| Crystal | System | Theory | Remark | Ta 4f7/2 BE (vs. E<sub>F</sub>, one-point calibration to experiment) [eV] | ΔBE(Ta 4f7/2) vs. the substrate peak [eV] |
|---|---|---|---|---|---|
| Ta(110) (clean surface) | surface Ta atom (bonded to 10 Ta, and to F and 3 C of the adsorbate; 0.1 Å above the adsorbate-free surface's top heavy atom) beside reacted hexafluorobutadiene (split into 4 × F (on Ta) and C4F2 (on Ta)), surface concentration Γ = 0.81 nm⁻² | RPBE ΔSCF on r²SCAN+rVV10 geometries | its lab check passed, but had no case like this; other products may be lower | 22.50 | 0.94 |